Computed values

fluorinated bixbyite In2O3(111), with 3.4 F per nm², ligand transfer F* + TiCl4 → Cl* + TiFCl3, which hands Cl to a top In atom (originally bonded to 3 O and 3 F), 1.78 nm² cell / r2SCAN+rVV10 / d(Cl–In) of the new bond in the product: 2.62 angstrom